{"formula": "hydroxyl-covered monoclinic HfO2(-111) with OH densities of 2.3 nm⁻² (terminal) and 2.3 nm⁻² (bridging)", "case": "surface Hf atom (bonded to 6 O, and to F of the adsorbate; 1.5 Å below the adsorbate-free surface's top heavy atom) beside reacted SiMe3F (split into C3H9Si (on O) and F (on Hf)), adsorbate coverage of 0.76 per nm²", "xc": "PBEsol ΔSCF on r²SCAN+rVV10 geometries", "remark": "its lab check passed, but had no case like this; its calibration, in a metal, may not carry over; other products may be lower; less sure for a transition metal in a compound", "BE(Hf 4f7/2) relative to E_vac of the surface prior to adsorption (single-line experimental calibration) [eV]": 21.09}
{"formula": "α-cristobalite SiO2(101) surface with 4.9 single silanol groups per nm²", "case": "band of the Zr-N stretch of N bonded to two C and Zr (mixed with the skeletal bend at N bonded to two C and Zr; the lower in wavenumber of 2 such; one mode per cell) at the reacting site after the step O-SiMe3* + ZrCp(NMe2)3 → O-Zr(C5H5)(NMe2)2* + SiMe3(NMe2) (earlier: SiMe3(NMe2) binds at O-H and loses NMe2 as HNMe2), supercell cross-section 1.6 nm²", "xc": "rev-vdW-DF2", "remark": "such values missed their lab check in r2SCAN+rVV10; the product may have lower forms", "ω_harm [cm-1]": 479}